{"formula": "rhombohedral MgMnSn2O6", "sg": "R3, no. 146", "xc": "SevenNet-l3i5 (machine-learned potential)", "minimum optical phonon frequency ω_min at the Γ point (imaginary modes negative) [1/cm]": 130.5}
{"formula": "monoclinic Ag2HgSnS2Se2", "sg": "C2, no. 5", "xc": "r2SCAN meta-GGA", "remark": "doubtful: the gap is so narrow that the bands may be crossed or inverted", "calculated energy gap [eV]": 0.0}
{"formula": "monoclinic SnPb2STe2", "sg": "C2/c, no. 15", "xc": "r2SCAN meta-GGA", "formation energy per atom [eV per atom]": -0.4}
{"formula": "CdGeI4", "sg": "C2/m", "case": "at 6 GPa", "xc": "r²SCANh", "calculated direct gap Eg,dir [eV]": 2.579}
{"formula": "trigonal LuScGa2O6", "sg": "P-3, no. 147", "xc": "MACE-MPA-0 (machine-learned potential)", "G_VRH [GPa]": 80.54, "Hill-averaged Young's modulus [GPa]": 208.0, "single-crystal elastic constant C11 [GPa]": 240.1, "single-crystal elastic constant C12 [GPa]": 114.9, "single-crystal elastic constant C13 [GPa]": 126.0, "single-crystal elastic constant C33 [GPa]": 288.8}
{"formula": "orthorhombic In2GaAlSb4", "sg": "Amm2, no. 38", "xc": "DFT (PBEsol)", "minimum optical phonon frequency ω_min at the Γ point (imaginary modes negative) [1/cm]": 33.07}
{"formula": "tetragonal RuFeCoGa", "sg": "P4/nmm, no. 129", "xc": "PBEsol+DMFT", "largest screened d-shell local moment in the paramagnetic phase [μB]": 2.544, "highest instantaneous on-site magnetic moment of the d electrons [μB]": 2.774}
{"formula": "beta-MoSi2", "sg": "P6222", "case": "-1% uniaxial strain along [11-20]", "xc": "DFT (PBEsol)", "median energy of optical excitations [eV]": 3.022, "ΔE vs. the undeformed cell [meV per atom]": 1.720, "σ_uniaxial (tensile > 0) [GPa]": -4.071}
{"formula": "tetragonal FePt2Ni", "sg": "I4/mmm, no. 139", "xc": "BLYP", "formation energy per atom [eV per atom]": -0.2}
{"formula": "tetragonal IrPtNi3Al5", "sg": "P4mm, no. 99", "xc": "WC", "near-Fermi-level density of states (DOS, window half-width ≈ 0.2 eV) [states/eV per atom]": 0.341}
{"formula": "Co6Zn2CdSi3", "sg": "Cmmm", "xc": "HSE06 hybrid DFT", "remark": "doubtful: a missing or small moment may come from starting with too little spin, or none", "near-Fermi-level density of states (DOS, window half-width ≈ 0.4 eV) [states/eV per atom]": 0.329}
{"formula": "C2H7N3O2", "sg": "P-1", "case": "at 4 GPa", "xc": "HISS", "calculated energy gap [eV]": 5.4}